Computed values

ordered In<sub>0.5</sub>Al<sub>0.5</sub>N (P4/mmm, #123) was studied in PW91, where its lowest ω<sub>opt</sub>(Γ) (< 0 if imaginary) equals -159.8 cm^-1. ordered In<sub>0.5</sub>Ga<sub>0.5</sub>S<sub>0.25</sub>Se<sub>0.75</sub> (P3m1, #156) was studied in PBE+D3(BJ), where its lowest ω<sub>opt</sub>(Γ) (< 0 if imaginary) equals 18.20 cm^-1. Sc4AlN5 (C2/m) was studied in DFT (r2SCAN), where its lowest ω<sub>opt</sub>(Γ) (< 0 if imaginary) equals 198.5 cm^-1. L12 AuPd<sub>3</sub> (ε<sub>biax</sub> = +1% in the (110) plane) was studied in DFT (r2SCAN), where its lowest ω<sub>opt</sub>(Γ) (< 0 if imaginary) equals 115.8 cm^-1. AsAl<sub>3</sub>B<sub>2</sub>N<sub>6</sub> (P3m1, #156) was studied in PET-MAD-S 1.6 (machine-learned potential), where its lowest ω<sub>opt</sub>(Γ) (< 0 if imaginary) equals 31.23 cm^-1. ordered Hf<sub>0.25</sub>Zr<sub>0.75</sub>S<sub>2</sub> (P-4m2, #115) was studied in MACE-MPA-0 (machine-learned potential), where its lowest ω<sub>opt</sub>(Γ) (< 0 if imaginary) equals -35.84 cm^-1. Within DFT (LDA), zirconium tin sulfide (ZrSnS<sub>4</sub>) (P2/m, #10) (+2% uniaxial deformation along [001], cell otherwise fixed) is found to have a lowest ω<sub>opt</sub>(Γ) (< 0 if imaginary) of 39.81 cm^-1. Within DFT (PBE), zirconium tantalum silicide (ZrTaSi<sub>2</sub>) (Immm, #71) is found to have a lowest ω<sub>opt</sub>(Γ) (< 0 if imaginary) of 58.66 cm^-1. Within DFT (PBEsol), AlInO3 (R3c) (on the lattice of ScInO3) is found to have a lowest ω<sub>opt</sub>(Γ) (< 0 if imaginary) of 98.84 cm^-1 and a mean electronic dielectric constant ε<sub>∞</sub> of 4.628. Within DFT (PBE), ordered In<sub>0.25</sub>Al<sub>0.75</sub>Sb (R3m, #160) is found to have a lowest ω<sub>opt</sub>(Γ) (< 0 if imaginary) of 32.86 cm^-1. Within PET-OMat-S (machine-learned potential), titanium chromium nitride (TiCr<sub>3</sub>N<sub>4</sub>) (Pm-3m, #221) (remark: not the ground state) is found to have a lowest ω<sub>opt</sub>(Γ) (< 0 if imaginary) of 87.36 cm^-1. Within CHGNet 0.3.0 (machine-learned potential), L12 Cu<sub>3</sub>Au (+3% strain applied along the [001] axis) is found to have a lowest ω<sub>opt</sub>(Γ) (< 0 if imaginary) of 80.40 cm^-1.